First-principles data

[r²SCAN+D3(BJ)] WSe6ICl6 [P-1], point defect Vac_Se^{0} (site 2 of 3), cell size N_atoms = 28: mean outward shift of the defect site's first shell of neighbours = -0.646 Å, largest shift of a host atom = 1.034 Å
[PBEsol] Ba2Pd6AlB [C2/m], point defect Vac_Ba^{0}, cell size N_atoms = 30: mean outward shift of the defect site's first shell of neighbours = -0.108 Å, largest shift of a host atom = 0.459 Å
[r2SCAN] InAl3N3P [Pm], point defect Vac_Al^{0} (site 1 of 3), cell size N_atoms = 32: mean outward shift of the defect site's first shell of neighbours = 0.405 Å, largest shift of a host atom = 0.410 Å
[r2SCAN] Fr2PdBr6 [Fm-3m], point defect Vac_Br^{0}, cell size N_atoms = 36: mean outward shift of the defect site's first shell of neighbours = 0.111 Å, largest shift of a host atom = 0.230 Å
[r2SCAN] ordered PbSe0.5Te0.5 [Pmm2], point defect Vac_Te^{0}, cell size N_atoms = 32: mean outward shift of the defect site's first shell of neighbours = -0.147 Å, largest shift of a host atom = 0.453 Å
[r2SCAN] Mg4CdZnO6 [C2/m], point defect Zn_Mg^{0} (site 1 of 2), cell size N_atoms = 24: mean outward shift of the defect site's first shell of neighbours = 0.021 Å, largest shift of a host atom = 0.029 Å
[r2SCAN] Ga4Al3As7 [C2], point defect Vac_Al^{0} (site 2 of 2), cell size N_atoms = 56: mean outward shift of the defect site's first shell of neighbours = -0.200 Å, largest shift of a host atom = 0.204 Å
[r2SCAN] V2CrMn [Fm-3m], point defect Va_V^{0}, cell size N_atoms = 32: mean outward shift of the defect site's first shell of neighbours = -0.035 Å, largest shift of a host atom = 0.102 Å
[r2SCAN] Y3Cu7Zn2 [C2/m], point defect Vac_Cu^{0} (6-fold site), cell size N_atoms = 36: mean outward shift of the defect site's first shell of neighbours = 0.027 Å, largest shift of a host atom = 0.048 Å
[r2SCAN] BaHf4S8 [R-3m], point defect Vac_Hf^{0} (site 1 of 2), cell size N_atoms = 26: mean outward shift of the defect site's first shell of neighbours = -0.024 Å, largest shift of a host atom = 0.291 Å
[r2SCAN] ordered PbS0.625Se0.375 [P2/m], point defect Vac_S^{0} (site 3 of 4), cell size N_atoms = 32: mean outward shift of the defect site's first shell of neighbours = -0.049 Å, largest shift of a host atom = 0.073 Å
[r2SCAN] In6AlP6Sb [R3m], neutral Al-on-P antisite (site 5 of 6), 42-atom cell: mean outward shift of the defect site's first shell of neighbours = 0.072 Å, largest shift of a host atom = 0.090 Å
[r2SCAN] Ti3Rh4Au [R-3m], point defect Au_Rh^{0} (11-fold site), cell size N_atoms = 32: mean outward shift of the defect site's first shell of neighbours = 0.040 Å, largest shift of a host atom = 0.090 Å
[r2SCAN] Nb2CrPt9 [P4/mmm], point defect Vac_Pt^{0} (site 3 of 4), cell size N_atoms = 24: mean outward shift of the defect site's first shell of neighbours = -0.039 Å, largest shift of a host atom = 0.070 Å
[r2SCAN] Ti5C3P2 [R-3m], point defect Vac_C^{0} (site 1 of 2), cell size N_atoms = 40: mean outward shift of the defect site's first shell of neighbours = 0.072 Å, largest shift of a host atom = 0.074 Å
[r2SCAN] BaNiCu2 [R3m], neutral Cu vacancy (site 2 of 2), 32-atom cell: mean outward shift of the defect site's first shell of neighbours = 0.006 Å, largest shift of a host atom = 0.279 Å